Calculated properties

formula, space group, case, method, remark, result
monoclinic HfO₂(1̄11) hydroxylated to 2.3 bridged and 2.3 terminal OH groups/nm², -, "surface O atom (bonded to 3 Hf, and to Mo of the adsorbate; 1.2 Å below the adsorbate-free surface's top heavy atom) beside intact adsorbed Mo(NtBu)2(NMe2)2, adsorbed at an areal density of 0.57/nm²", r2SCAN on r2SCAN+rVV10 geometries, -, "ground-state q_Bader(O) -1.34 e; final-state partial charge on O from Bader analysis, including the charge of the core hole -0.83 e"
a-Y₂Si₂O₇, -, "reaction Si-O + NH3 → Si-NH2 + H-O of one molecule with one Si-O bond, single site picked for low TS energy, d(Si–O) = 1.61 Å, attacked Si coordination 4 O, leaving O coordination 1 Si + 2 Y, angles to the bond at that O = 88°, 141°", r2SCAN+rVV10, "barely checked against measurements; a learned potential made the glass; other bonds change too; probably about 0.2 eV too low, to judge by coupled cluster on molecules; the search is unsure in glasses with a metal; the highest of 2 saddles; the attacked bond doesn't fully break", TS energy (relative to the isolated molecule and bare glass) 0.35 eV
a-In–Ga–Zn–O with cation ratio In:Ga:Zn = 1:1:2, -, "In atom (bonded to 5 O and 1 H; to 6 O without the defect; 1.87 Å from the defect) at interstitial H (charge -1; as H on metal; nearest metals Zn at 1.6 Å, In at 1.9 Å, Ga at 2.5 Å, Ga at 3.0 Å and Ga at 3.4 Å)", r²SCAN, "such values missed their lab check, which had only other elements; a learned potential made the glass; usually not the lowest form at this charge; includes a lasting rearrangement of the glass", ¹¹⁵In quadrupole coupling C_Q (eQV_zz/h) -192 MHz; electric field gradient asymmetry parameter 0.67
a-SiO₂ (4.1 OH/nm²), -, "reaction O-H* + SiH3(NiPr2) → O-SiH2(NiPr2)* + H2 (first ligand exchange), 1.45 nm² surface cell", transition-state theory on HSE06-D3(BJ)//r2SCAN+rVV10 with a CCSD(T) cluster correction, r2SCAN+rVV10 missed its lab check on barriers; one patch of a glass that a learned potential made, log_10 k(100 °C) for barrier crossing by the adsorbed reactant (k in s⁻¹) -10.7; log_10 k(200 °C) for barrier crossing by the adsorbed reactant (k in s⁻¹) -5.8; log_10 k(300 °C) for barrier crossing by the adsorbed reactant (k in s⁻¹) -2.6; log_10 k(400 °C) for barrier crossing by the adsorbed reactant (k in s⁻¹) -0.4
the aqueous equilibrium [Ru(HSO4)(H2O)5]⁺ ⇌ [Ru(SO4)(H2O)5] + H⁺, -, "ligand, in any protonation state: sulfate", PBE0-D3(BJ)/SMD//B3LYP-D4 with 12 explicit outer waters, the same calculation in ωB97M-V/SMD missed its lab check; the method's mean absolute error on like measurements is 2.2 log units, negative base-10 logarithm of the acid dissociation constant at 25 °C -1.5
aqueous-phase hydrolysis of the Mo-O linkage by water in the MoO₂(OH)-OMoO₂OH cluster representing MoO₃, -, "hydrolysis, 1 extra explicit water, pure water", B3LYP-D4/C-PCM, "this method missed its lab check; the metal has fewer neighbors than in many solids, so may react far more easily than its film; the metal may hold too few waters; ωB97M-V's barriers on metals are below measured ones; forms with a further bridge, which can be much lower, were left out", G(top) − G(bottom) at 25 °C for the two points that set the ωB97M-V barrier 20.8 kJ/mol
cubic MgZn₃Se₄, P4̄3m, "interstitial Pd atom, alloy with ordered site occupancies", DD-RSH-CAM, a lower state may be missing; less sure for a partly filled d or f shell; this method missed its lab check, (+2/+1) double donor level above the valence band 0.30 eV; (+2/+1) double donor level below the conduction band 3.07 eV; (+1/0) donor level above the valence band 1.31 eV; (+1/0) donor level below the conduction band 2.06 eV
gaseous Ta(NMe2)3, -, name: tris(dimethylamido)tantalum, binary-encounter-Bethe (BEB) theory on G0W0 levels//ωB97X-D3(BJ), not checked against measurements, electron-impact TICS at 50 eV 33.1 Å²; electron-impact TICS at 70 eV 34.1 Å²; electron-impact TICS at 100 eV 32.6 Å²; electron-impact TICS at 200 eV 25.4 Å²; electron-impact TICS at 500 eV 14.7 Å²; electron-impact TICS at 1000 eV 8.84 Å²
a-In–Ga–Zn–O with cation ratio In:Ga:Zn = 2:1:3, -, "Ga atom (bonded to 5 O at 1.90 to 2.00 Å), quenched structure 3, no defects", r²SCAN, such values missed their lab check; a learned potential made the glass, ⁷¹Ga NMR quadrupolar coupling parameter C_Q 22.1 MHz; electric field gradient asymmetry parameter 0.26
"clean NiSi(010) (Pnma setting, b the shortest axis)", -, "C atom (bonded to 3 H and C; one of 4 alike) of intact adsorbed Zr(NEtMe)4, adsorbed at an areal density of 0.44/nm²", r2SCAN ΔSCF on r2SCAN+rVV10 geometries, "its lab check passed, but had no case like this; the thin slab distorts; the surface is metastable, as it has a lower form; partly dissociated, with a bond stretched by over 18%", BE(C 1s) relative to the Fermi edge with single-line experimental calibration 284.64 eV
Si atom inserted into amorphous Ni₅₀Zr₅₀, -, "relaxed from the largest voids, site-averaged", r²SCAN, this method missed its lab check; a learned potential made the glass; single hops understate the barrier to diffusion, min Em (single hop) 0.80 eV
a-GaZnO (Ga:Zn = 1:1), -, "O atom (bonded to 3 Ga; 2.97 Å from the defect) at an O vacancy (charge 0; the missing O was bonded to 2 Ga and 1 Zn; nearest metals Ga at 1.5 Å, Ga at 1.7 Å, Ga at 3.5 Å, Ga at 3.6 Å and Zn at 3.6 Å)", LAK on r2SCAN geometries, such values missed their lab check; a learned potential made the glass; includes a lasting rearrangement of the glass, ¹⁷O C_Q 5.30 MHz